{"compound": "AlF₃", "system": "recoiling F atom, α-AlF₃, recoil atom with 2 Al neighbours, 176 atoms, 0 K, launched along [0.76 0.24 -1 0.91] at 28° to the nearest bonded neighbour, passing 0.7 Å from the F atom 5.0 Å along the track, one 46.9 eV trajectory", "method": "PBEsol on r2SCAN geometries", "remark": "not checked against measurements", "energy stored in the relaxed damage [eV]": 5.35}
{"compound": "InGaZnO4", "system": "recoiling O atom, layered, Ga/Zn-ordered structure, axes b < a < c, bonded to 2 Ga and 2 Zn, 182-atom cell at 0 K, kicked along [0.08 1 0.03], 40° from pointing at a bonded neighbour, on a line that passes 0.6 Å from the O atom 3.2 Å ahead, one trajectory after a recoil of 17.2 eV", "method": "HSE06 on r2SCAN geometries", "remark": "not checked against measurements", "energy stored in the relaxed damage [eV]": 5.89}